Computed values

We ran r2SCAN meta-GGA on NbVO$_4$ in P2$_1$2$_1$2$_1$ and found that its maximum local magnetic moment is 1.46 Bohr magnetons, its volume magnetization μ$_{0M}$ is 0.34 T and its energy change from FM to the most stable non-FM ordering is 19 meV per magnetic atom.
We ran r2SCAN meta-GGA on CuCoF$_6$ in P2$_1$/c and found that its maximum local magnetic moment is 2.97 Bohr magnetons, its volume magnetization μ$_{0M}$ is 0.00 T and its energy change from FM to the most stable non-FM ordering is -153 meV per magnetic atom.
When Cs$_2$NaYbBr$_6$ double perovskite is calculated with r2SCAN meta-GGA, the maximum local magnetic moment is 0.81 Bohr magnetons, the volume magnetization μ$_{0M}$ is 0.00 T and the energy change from FM to the most stable non-FM ordering is -2 meV per magnetic atom.
When CsCuTe$_4$ in Cmcm is calculated with DFT (PBE), the net spin moment is 0.00 μ_B/atom.